First-principles data

We ran PBEsol on ZrPdGe(0 1 0) surface [#11] (7.9 Å film) and found that its surface energy γ is 2.19 J m⁻². We ran HSE06 on orthorhombic-I ZrO2(0 1 0) surface [#61] (5.0 Å film) and found that its ionization potential is 8.21 eV. When Sc3Zr2N4(10-11) surface [#166] (11.0 Å film) is calculated with LDA, the density of states within about 0.2 eV of the Fermi energy is 0.518 states/eV per atom. When TaVCrC2(11-20) surface [#160] (4.5 Å film) is calculated with HSE06, the calculated bandgap energy is 0.00 eV. We ran HSE06 on Sr3In4O9 [R32] and found that its enthalpy of formation is -2.07 eV per atom. We ran HSE06 on the (101) surface of InTe [I4/mcm] (10.8 Å film) and found that its ionization potential is 4.26 eV. We ran r2SCAN on a substitutional boron atom in C [#191] (1 in 36) (remark: doubtful: it includes the strain energy of another functional's geometry) and found that its ΔE_sub is 1.15 eV. We ran vdW-DF3-opt1 on a neutral sulfur monovacancy in In2S [#166] (24-atom cell, In-rich) (remark: doubtful: it includes the strain energy of another functional's geometry) and found that its formation energy is 0.49 eV. When In2AlTe3 [#12] is calculated with SevenNet-l3i5+D3(BJ) (machine-learned potential), the atomic volume is 32.9 Å3/atom. When Ga2Al10SiAs5Sb6 [#156] (middle pair) is calculated with r2SCAN, the lattice parameter a is 8.343 Å, the c-axis lattice parameter is 20.74 Å and the shortest Si···Si pair distance d_min is 5.809 Å. When TiW8 [#139] is calculated with EAM (force field), the G_Hill is 141.4 GPa, the polycrystalline Young's modulus (Hill) is 362.1 GPa, the single-crystal elastic constant C11 is 439.8 GPa, the single-crystal elastic constant C12 is 191.7 GPa, the single-crystal elastic constant C13 is 186.9 GPa and the single-crystal elastic constant C33 is 461.4 GPa. When neutral antisite gallium on the indium sublattice (site 6 of 7) in In7GaSe6S2 [#1] (32-atom cell, from the pure elements) is calculated with HSE06+D3(BJ) (remark: doubtful: it includes the strain energy of another functional's geometry), the formation energy is 0.07 eV. We ran PBEsol on a neutral Co vacancy (13-fold site) in Co3Cu3Al8 [P-1] (28-atom cell, from the pure elements) (remark: doubtful: it relaxed to a cell whose proportions differ from the given one's by over 8%) and found that its formation energy is 1.30 eV. We ran HSE12s on Ba3Pd2PtMn3Ga3 [#8] (remark: doubtful: it includes the strain energy of another functional's geometry) and found that its enthalpy of mixing ΔH_mix from the R3m end members BaPdMnGa and BaPtMnGa is 0.998 meV atom⁻¹. We ran MS2 on Ir2Bi2TeS [P21] (remark: doubtful: it includes the strain energy of another functional's geometry) and found that its enthalpy of mixing ΔH_mix from the P213 end members IrBiTe and IrBiS is 54.81 meV atom⁻¹. When a neutral O interstitial in Sr2Cu [C2/m] (36-atom cell) is calculated with HSE06, the density of states within about 0.4 eV of the Fermi energy is 0.623 states/eV per atom.